Simulation summary

BeSiN2 (Pmc21) / a search for surface states (r²SCAN) / theoretical part of the gap that surface states fill: 0.28 eV / theoretical reach of filled surface states into the gap: 0.06 eV / theoretical reach of empty surface states into the gap: 0.22 eV
BaMg3Ga2Ge2O10Cl2 (P-1) / a search for surface states (r²SCAN) / theoretical part of the gap that surface states fill: 0.08 eV / theoretical reach of filled surface states into the gap: 0.00 eV / theoretical reach of empty surface states into the gap: 0.08 eV